Simulation summary

[DFT-r2SCAN] FePtNi6 in #225, neutral antisite Ni on the Pt sublattice (NiPt), supercell of 32 atoms: average nearest-neighbor outward relaxation at the defect site = -0.041 Å, largest host-atom relaxation distance = 0.041 Å
[r2SCAN+rVV10] HfZr7C6N2 in #12 (remark: doubtful: it includes the strain energy of another functional's geometry): mixing enthalpy with respect to C2/m HfZr7N8 and C2/m HfZr7C8 = -51.40 meV atom⁻¹
[DFT-PBEsol] AuAg9InSn in #6, Li substitutional on Ag (LiAg) (next to 8 Ag, 2 Au and 2 Sn), sublattice concentration 1/18: lattice constant a = 5.826 Å, b lattice parameter = 4.089 Å, c lattice constant = 9.212 Å, average nearest-neighbor distance at the 12-coordinate dopant site = 2.889 Å, relative variation of the volume per atom = -0.573 %
[DFT-PBE] MoGeSi (001) in #63, 11.6 Å thick film: average nearest-neighbor distance = 2.584 Å, slab thickness d between the centres of the outermost atoms = 9.642 Å, shortest interatomic distance d_min = 2.546 Å
[DFT-PBEsol] BaPtP in #198, neutral P vacancy (VP), 24-atom cell, chemical potentials of the pure elements: ΔEf = 3.00 eV
[DFT (LDA)] TaAlB4 in Pmmm: electronic density of states near the Fermi level (within about 0.4 eV) = 0.201 states/eV per atom
[DFT (LDA)] CaPtSi3 in #107, Ba substitutional on Ca (BaCa), sublattice concentration 1/5: electronic density of states near the Fermi level (within about 0.4 eV) = 0.298 states/eV per atom
[DFT-PBE] ordered Sb2Se1.5Te1.5 in #12 (remark: without LO-TO splitting): highest optical phonon frequency at Γ = 183 cm^-1
[DFT-PBE] MnP-type NiSi (001), 11.0 Å thick film: work function = 4.23 eV; vs observed: NiSi (Pnma): work function 4.82 eV
[rev-vdW-DF2] GeBi2Sb2Te7 in #156, P substitutional on Te (PTe) (site 6 of 7), 14.3% P-doped: lattice constant a = 4.239 Å, c lattice constant = 23.31 Å, average nearest-neighbor distance at the 6-coordinate dopant site = 2.920 Å, relative variation of the volume per atom = -6.928 %
[DFT-r2SCAN] In5AlAs6 in P3m1, neutral As vacancy (site 3 of 6), 36-atom cell, from the pure elements: ΔEf = 3.88 eV
[optB86b-vdW] CdIn2Se4 (101) in #121, 15.9 Å thick film: computed smallest direct gap = 0.788 eV; vs observed: bulk CdIn2Se4 (β): smallest direct gap 1.49 eV (300 K, unpolarized, absorption)
[DFT-r2SCAN] In5AlN2Sb4 in #6, neutral interstitial Cu atom (Cu_i), supercell of 24 atoms: largest host-atom relaxation distance = 0.256 Å
[DFT-PBE] lonsdaleite-type Sn, As substitutional (AsSn), 25% As-doped (remark: doubtful): electronic density of states near the Fermi level (within about 0.4 eV) = 0.345 states/eV per atom
[DFT-PBEsol] Fe2AlO4 spinel: heat of formation = -1.82 eV per atom
[rSCAN] TiW2NbO8 in #47: computed band gap Eg = 0.00 eV